[DFT-HSE06] SrCaAg2P2 (P-3m1): formation energy = -0.81 eV per atom
[DFT-PBEsol] TiPdGe (Pnma) (remark: doubtful: the average over energy may be far from the value at the Fermi level itself, and can even change the other way): density of states within about 0.4 eV of the Fermi level = 0.467 states/eV per atom
[DFT-PBEsol] Hf2AuIn (I4/mmm): volume = 19.5 Å³ per atom
[HISS+SOC] WV2Re2Al (Imm2), periodic 1/1 multilayer: volume = 14.6 Å³ per atom
[DFT-PBEsol] PdB (Pnma): formation energy = -0.06 eV per atom
[DFT (LDA)] Ti4CN (I-4m2), periodic 1/1 multilayer: density of states within about 0.4 eV of the Fermi level = 0.642 states/eV per atom
[SCAN] Pb2H2O2ClBr (P3m1): formation energy = -1.22 eV per atom
[DFT-PBEsol] Sc6Ru4FeCo (Pmma), 2 + 2 superlattice: formation energy = -0.41 eV per atom